Calculated properties

compound  method  n-type Schottky barrier height [eV]
W(110) on CaO(001) (rock salt structure)  r²SCAN+rVV10 with HSE06 band edges  2.17